DFT results

Compound, Case, Theory, Remark, "log10(s_r) at 300 °C, with s_r the reactive sticking coefficient without blocking by the layer"
the reaction N2H4* → NH2NH* + H* on Mo(110) precovered with 7.1 F per nm², 1.12 nm² cell, harmonic transition-state theory on rev-vdW-DF2, "this method missed its lab check on clean surfaces' barriers; the layer rearranges into a higher form than its reference, and a lower one may exist; any barrier to entering the layer is left out", 0.0